We ran r2SCAN ΔSCF on r2SCAN+rVV10 geometries on a surface Ru atom (bonded to 9 Ru, and to O of the adsorbate; 1.2 Å below the adsorbate-free surface's top heavy atom) beside intact adsorbed MeOH on Ru(0001) slab with an ordered (2×2) overlayer of O adatoms in threefold hcp positions (¼ monolayer) (coverage 0.99 per nm²) and found that its core-level Ru 3d5/2 binding energy (from the Fermi level, calibrated to one measured line) is 279.70 eV, its core-level Ru 3d5/2 binding-energy shift (relative to the substrate's own line) is -0.29 eV, its initial-state part of the Ru 3d5/2 shift (relative to the substrate's own line) is -0.26 eV and its final-state (screening) part of the Ru 3d5/2 shift (relative to the substrate's own line) is -0.03 eV.